RPBE on r2SCAN+rVV10 geometries predicts that lone gold atom on a free-standing one-layer 1H-WSe2 membrane with a top-side Se vacancy dimer (remark: not checked against measurements) has a penetration barrier from above, relative to the landing site of 4.40 eV and an Ea for penetration of the sheet from below, from the landing site of 2.74 eV.
RPBE on r2SCAN+rVV10 geometries predicts that single W atom on freestanding graphene with a divacancy whose 4 edge carbons each bind a single H (remark: not checked against measurements; a trap on the path costs more to leave; assumes that the spin changes freely) has a through-sheet diffusion barrier from where the atom lands of 0.87 eV.